Calculated properties

Crystal, Symmetry, Case, Theory, Remark, Result
gas-phase reaction GeF4(NH2Me) → GeF4 + MeNH2, -, -, r2SCAN-D4//PBE0-D3(BJ), not checked against measurements, BDE_298 93.1 kJ/mol
reaction Ru(tmm)(CO)3* → Ru(CO)3* + tmm* on Ru(0001) precovered with 3.1 tmm per nm², -, "1.59 nm² cell, tmm: trimethylenemethane", RPBE//rev-vdW-DF2, "only an estimate, as no saddle converged", ETS − E(gas-phase reactant) 6.00 eV
"aqueous conversion of [Mg(C2H4NO2)(H2O)4]⁺ (octahedral, singlet, ligand bound by 1 amine N and 1 carboxyl O) to [Mg(C2H4NO2)(H2O)5]⁺ (octahedral, singlet, ligand bound by 1 carboxyl O)", -, "balanced by liquid water; ligand, in any protonation state: glycinate", ωB97M-V/SMD//B3LYP-D4 with no outer waters, not checked against measurements, standard ΔG at 25 °C 20.8 kJ/mol
CaF2, Fm-3m, Sc on Ca's site, r2SCAN with HSE06 band edges, less sure for a partly filled d or f shell; the host's gap may be too narrow; this method missed its lab check, (+/0) charge transition level above the VBM 7.59 eV; (+/0) charge transition level below the CBM 1.85 eV
dehydrated amorphous SiO2 surface exposing strained silicon atoms and bearing 1.4 free OH groups per square nanometer, -, "surface O atom (bonded to Cl of the adsorbate; 1.3 Å above the adsorbate-free surface's top heavy atom) beside reacted ClF3 (split into ClFO (with O from the slab, with no bond to the surface) and 2 × F (on Si)), coverage 0.69 per nm²", PBEsol ΔSCF on r2SCAN+rVV10 geometries, "its lab check passed, but had no case like this; one small patch, and a learned potential made the glass; the surface is metastable, as it has a lower form; other products may be lower; less sure, as electrons probably drifted into a level that the hole pulls down", "EB(O 1s) (adsorbate-free surface E_vac = 0, calibrated to one experimental line) 539.76 eV; O 1s CLS relative to the substrate component 1.58 eV"
a-HfO2 (6.7 OH/nm²), -, "reaction C3H9OSi* + H2O → C3H10OSi + OH* at a full inhibitor layer of (diethylamino)trimethylsilane (bound by SiMe3(NEt2) + H* → SiC3H9* + C4H11N; 2.5 per nm²), 1.19 nm² cell, gas at 10 Pa", transition-state theory on rev-vdW-DF2//r2SCAN+rVV10, r2SCAN+rVV10 missed its lab check on layers' densities and losses; one patch of a glass that a learned potential made, "Arrhenius Ea of the reaction from the adsorbed state at 250 °C 0.81 eV; base-10 logarithm of the unimolecular rate constant from the adsorbed state in s⁻¹ at 250 °C 4.2; log10 of the rate constant of the reverse reaction in s⁻¹ at 250 °C 12.5; base-10 logarithm of the reactive sticking coefficient, 250 °C -5.1"
scission of surface-bound CH2NH2 into surface-bound CH2 and NH2 on the Al/Sc termination of Al3Sc(111), -, -, RPBE//rev-vdW-DF2, not checked against measurements, reaction energy with each species adsorbed separately -0.93 eV
gaseous ZnCl2(NHMe2), -, name: dichloro(dimethylamine)zinc, binary-encounter-Bethe (BEB) theory on Hartree-Fock orbitals with an ωB97M-V threshold, not checked against measurements, σ_max (total electron-impact ionization) 16.9 Å²; electron ionization (EI) cross-section peak energy 76 eV
reaction WFCl(g) → WF(g) + Cl(g), -, -, CCSD(T)//ωB97X-D3(BJ), "not checked against measurements; includes a large, rough spin-orbit shift; a ground state's spin is unsure", BDE(0 K) 4.82 eV
the gas-phase reaction Si2H6 → 2 SiH3, -, -, a collision-limit estimate on ωB97M-V//PBE0-D3(BJ) with Lindemann falloff, not checked against measurements, "lg(k_upper / s⁻¹) at 300 °C, 100 Pa of N2 -11.8"
"InGaZnO4 (amorphous, low density, 4.75 g/cm³)", -, "O atom (bonded to 2 In and 1 Ga at 1.84 to 2.19 Å), defect-free, quenched sample 4", r2SCAN with semicore states, such values missed their lab check; a learned potential made the glass, ¹⁷O quadrupolar coupling constant C_Q 5.14 MHz
Mo(CO)6 adsorbed on bare MgO(100), -, "coverage 0.71 per nm², intact", rev-vdW-DF2//r2SCAN+rVV10, not checked against measurements; a bond of the surface opens, adsorption energy E_ads (negative = exothermic) -0.26 eV
bare α-Al2O3(0001), -, "ordered monolayer of the carboxylic acid C12H24O2 (R-COOH → RCOO* + H*, R = undecyl, H* on a surface anion), 2.56 molecules per nm², 1 per cell", rev-vdW-DF2, this kind of calculation missed its lab check; such changes were mostly too negative, WF shift vs. uncoated substrate (flat-band vacuum-level step) -0.44 eV
the gas-phase reaction SiH3(NEt2) → SiH3 + NEt2, -, -, PBE0-D3(BJ), not checked against measurements, BDE_298 347.7 kJ/mol; reaction entropy at 298 K and 1 bar 165 J/(mol K)
gaseous TiI2, -, name: titanium diiodide, B2GP-PLYP-D3(BJ)//ωB97X-D3(BJ), -, ionisation energy (vertical) 8.00 eV
reaction of adsorbed AlH3Cl with adsorbed Cu to form adsorbed AlH2Cl and adsorbed CuH on the Al-terminated (001) surface of θ-phase CuAl2, -, -, harmonic transition-state theory on RPBE//rev-vdW-DF2, the surface itself rearranges; the saddle has no imaginary mode on a rigid slab, "log10 of the forward rate coefficient in s⁻¹ per surface site at 200 °C, for unit coverages of the reactants 12.1; log10 of the forward rate coefficient in s⁻¹ per surface site at 300 °C, for unit coverages of the reactants 12.3; log10 of the forward rate coefficient in s⁻¹ per surface site at 400 °C, for unit coverages of the reactants 12.4"
4H-SiC, P63mc, "interstitial O next to interstitial O, 4H polytype, charge 0, Cs symmetry, atom: the defect's O with the shorter distance to its nearest C, with 1 C and 1 Si as neighbours", DFT (r2SCAN), -, largest principal self-force constant with all other atoms frozen 42.1 eV/Å²; on-site force constant along the intermediate principal axis (all other atoms fixed) 28.6 eV/Å²; self-force constant along the softest principal axis with the rest of the lattice frozen 12.2 eV/Å²
"polar orthorhombic (Pca21) ZrO2 with Al on 6.25% of the cation sites, Ge on 3.12% of the cation sites and compensating vacancies on 1.56% of the O sites", -, "stress-free, one quasi-random Zr29Al2GeO63 cell", hybrid DFT (HSE06), not checked against measurements; the polar phase is strongly distorted, Hill-averaged bulk modulus 185 GPa; G_VRH 76 GPa
amorphous In-Ga oxide (In:Ga = 3:1), -, "In atom (bonded to 5 O; 2.88 Å from the defect) at interstitial H (charge +1; as a hydroxyl; nearest metals In at 2.8 Å, Ga at 2.9 Å, In at 2.9 Å, In at 3.1 Å and In at 3.1 Å)", HSE06 on r2SCAN geometries, "such values missed their lab check, which had only other elements; a learned potential made the glass; includes a lasting rearrangement of the glass", C_Q (e²qQ/h) of ¹¹⁵In 207 MHz
ordered Sc0.125Al0.875N, "Cm, #8", "Mo_Sc, an ordered alloy", r2SCAN with HSE06 band edges, such peaks were too low in GaN, luminescence band maximum for radiative capture of an electron by the defect with charge +2 2.57 eV
fourth transition state in the aqueous cleavage of the Si-N bond of Si(OSiH3)(NH2)2-NHSiH3 (a cluster model of silicon oxynitride) by water (helped by H3PO4), -, "3 further explicit waters, etchant at 1 mol/L, associative path; at this point: H transfer", ωB97M-V/SMD//B3LYP-D4, -, Si–N(leaving group) Wiberg bond index 0.64; IAO partial charge of the central Si 1.73 e; IAO charge on the leaving N -1.15 e
H-Ge(110) surface with each top Ge atom singly terminated, -, "etch step (*Ge)(*GeH)2GeF + H2O(g) → (*Ge)(*GeH)GeF(OH) + *GeH2 (H2O breaking the Ge-Ge chain bond), 1.36 nm² cell", r2SCAN+rVV10, -, "change in surface-normal dipole per cell at the TS vs. the pre-reaction surface (outward positive) 0.10 e Å; q_Hirshfeld(reacting O, TS) -0.20 e; q_Hirshfeld(reacting H, TS) 0.03 e; dipole change Δμ per cell along the outward surface normal (adsorbed-product state minus starting surface) 0.10 e Å"
intermediate of the gas-phase abstraction MoO2I2 + H → MoO2I + HI, -, "doublet, with both the old and the new bonds", ωB97X-D3(BJ), -, entropy relative to the separated reactants at 298 K and 1 bar -79.5 J/(mol K); sum of Hirshfeld charges on the atoms of the first reactant -0.09 e; summed atomic spin populations Σρ_spin of the reactant 1 fragment 0.97
CH3CH(CH3)CH3 on Al-terminated γ-TiAl(110), -, -, optB88-vdW//rev-vdW-DF2, the same calculation in rev-vdW-DF2 missed its lab check, E_ads (negative if bound) -0.40 eV; formation energy referenced to gas-phase CH4 and H2 1.50 eV
Cd at the (11-21)[1-100] symmetric tilt grain boundary in hcp Ti, -, one solute atom per 0.74 nm², RPBE, only its sign in r2SCAN was checked against measurements; the host has moments that may be an artifact, "Rice-Wang ΔW_sep per solute, no solute migration to a better surface site after cleavage (< 0 embrittling) -1.02 eV"
oxidation of the Si-Ge bond in the SiGe cluster model SiH2(OH)-GeH3 by aqueous peracetic acid, -, "3 further explicit waters, etchant at 1 mol/L, an alternative to the lowest path found, one-step oxidation", LC-ωPBE-D3(BJ)/SMD//B3LYP-D4, this method missed its lab check; ωB97M-V's barriers for Ge and SiGe are far above those from measured etch rates, Gibbs free energy barrier at 25 °C (largest rise from the reactants or any preceding minimum) 113.4 kJ/mol
gaseous AsO2Br⁺, -, "doublet, cation of: bromodioxoarsenic", ωB97X-D3(BJ), -, harmonic vibrational frequency of mode 1 of 6 (ascending order) 150 1/cm; harmonic vibrational frequency of mode 2 of 6 (ascending order) 195 1/cm; harmonic vibrational frequency of mode 3 of 6 (ascending order) 219 1/cm; harmonic vibrational frequency of mode 4 of 6 (ascending order) 374 1/cm; harmonic vibrational frequency of mode 5 of 6 (ascending order) 772 1/cm; harmonic vibrational frequency of mode 6 of 6 (ascending order) 1108 1/cm
gaseous SrO, -, name: strontium monoxide, CCSD(T)//ωB97X-D3(BJ), not checked against measurements, ionisation energy (vertical) 6.55 eV; adiabatic IE 6.49 eV; electron affinity (vertical) 0.66 eV; electron affinity E(optimized neutral) − E(optimized anion) 0.73 eV; anion VDE 0.74 eV
180° domain wall on the (11-20) plane in wurtzite GaN, -, "the armchair inversion boundary, at -2% biaxial strain across the polar axis", r2SCAN+rVV10, not checked against measurements; small changes of the gap are unreliable, "computed electronic band gap (of a single domain, on the supercell's k-mesh) 2.44 eV; computed electronic band gap (with the walls, on the supercell's k-mesh) 2.52 eV; VBM energy measured from the VBM of a single domain -0.02 eV; conduction band edge relative to a single domain's 0.06 eV"
gas-phase reaction Hf(MeCp)2(CH3)2 + Si(NH2)4 → Hf(NHSi(NH2)3)(MeCp)2(CH3) + CH4, -, second reactant: a molecular model of an amino group; surface modeled: silicon nitride, ωB97M-V//ωB97X-D3(BJ), not checked against measurements, activation enthalpy at 298 K relative to the separated reactants on the singlet surface 63.2 kJ/mol
wurtzite AlN co-doped with Be (12.5% of cation sites) and Zr (12.5% of cation sites), -, "stress-free, one quasi-random Al36Be6Zr6N48 cell, single domain", r2SCAN+rVV10, not checked against measurements; linear only in small strains, elastic stiffness C11 342 GPa; elastic stiffness C12 146 GPa; elastic stiffness C13 119 GPa; elastic stiffness C33 255 GPa; elastic stiffness C44 109 GPa
adlayer of dmap on Ni(111), -, "1.32 nm² cell, dmap: 1-dimethylamino-2-propoxide", rev-vdW-DF2, "a forced packing, past saturation", "Φ(θ = 4.5 nm⁻²) 3.41 eV; q_Bader per adsorbate (average, 4.5 nm⁻²) -0.53 e"